Task: estimate the hybrid DFT (HSE06) result for a (211) slab of GeF2 in Pnma (top layer half a plane of F, then F, from the bulk band edges).
Answer: electron affinity (EA) 2.35 eV

Measurements on WO3 (P21/c) find an electron affinity of 6.4 eV.
Q: What does hybrid DFT (HSE06) give for a (001) slab of WO3 in P-421m (top layer half a plane of O, then W, from the bulk band edges)?
A: The electron affinity (EA) is 6.20 eV.

Task: estimate the hybrid DFT (HSE06) result for a (010) slab of NaAlF4 in Cmcm (top layer Na, then 2 F, from the bulk band edges).
Answer: electron affinity (EA) 0.33 eV

Q: What does DFT (r2SCAN) give for the (110) surface of Cu2In2SeS3 in C2 (ending in Se over In, from the bulk band edges)?
A: The electron affinity (EA) is 4.79 eV.

Q: What does DFT (r2SCAN) give for a (112) slab of paramelaconite (Cu4O3) (top layer half a plane of Cu2O2, then Cu2O, from the bulk band edges)?
A: The electron affinity (EA) is 4.73 eV.

Q: What does DFT (r2SCAN) give for a (010) slab of triclinic SmBO3 (top layer O, then O and Sm, from the bulk band edges) (remark: 4f levels left out)?
A: The electron affinity (EA) is 0.36 eV.

Task: estimate the hybrid DFT (HSE06) result for the (110) surface of AgBi3O6 in P2/m (ending in O over O and O, from the bulk band edges).
Answer: electron affinity (EA) 4.78 eV

Q: What does hybrid DFT (HSE06) give for a (001) slab of LaCuOTe in P4/nmm (top layer half a plane of Cu, then Te, from the bulk band edges)?
A: The electron affinity (EA) is 3.07 eV.

Q: What does r2SCAN+rVV10 give for a (001) slab of Sr3Se2S in Immm (top layer Se, then Sr, from the bulk band edges)?
A: The electron affinity (EA) is 2.46 eV.

Task: estimate the hybrid DFT (HSE06) result for the (110) surface of Ca2Zr3O8 in C2/m (ending in O over O and Ca, from the bulk band edges).
Answer: electron affinity (EA) 1.92 eV

Task: estimate the hybrid DFT (HSE06) result for a (10-10) slab of La3AlVS7 in P63 (top layer S, then S and La, from the bulk band edges).
Answer: electron affinity (EA) 2.93 eV

Task: estimate the hybrid DFT (HSE06) result for a (110) slab of Sr3NF3 in Pm-3m (top layer half a plane of Sr2F2, then SrNF, from the bulk band edges) (remark: The ionisation energy lies outside the usual range, so it may be wrong).
Answer: electron affinity (EA) -0.50 eV

Task: estimate the DFT (r2SCAN) result for the (100) surface of Ru2CrGe in Fm-3m (ending in 2 Ru over CrGe, from the bulk band edges).
Answer: electron affinity (EA) 3.51 eV

Task: estimate the DFT (r2SCAN) result for a (001) slab of Pd3(AsO4)2 in P-1 (top layer O, then PdO, from the bulk band edges).
Answer: electron affinity (EA) 4.84 eV

Q: What does hybrid DFT (HSE06) give for a (001) slab of CaPtO3 in Cmcm (top layer CaO, then O, from the bulk band edges)?
A: The electron affinity (EA) is 1.85 eV.

Task: estimate the r2SCAN+U result for the (100) surface of ZnCoCr4O8 in F-43m (ending in half a plane of Zn over 2 O, from the bulk band edges).
Answer: electron affinity (EA) 2.26 eV